Calculated properties

## O vacancy near the amorphous SiO2/amorphous InGaZnO4 interface, mixed Ga/In/Zn coordination (1/1/1), 3.1 Å inside a-InGaZnO4 from interface 2
HISS results
remark: one site in one model; the glass itself may hold the carrier; not converged with the cell's size; a lower structure may be missing; the same calculation in HSE06 missed its lab check
+2/0 trap level above the valence band edge of amorphous InGaZnO4: 2.94 eV